crystal  case  theory  remark  free-surface segregation energy from its most stable form, off the lattice sites beside an empty Co site, in bulk CoSi2 (negative if bound) (solute at its most stable site on either fracture surface) [eV]
C1 (CaF2-type) CoSi2 with Mo substituted on Co sites at the Σ11 (113)[1-10] symmetric tilt grain boundary  areal solute density 1/0.94 nm⁻²  r2SCAN  not checked against measurements; the fracture surfaces are metastable; the host has moments that may be an artifact  -2.12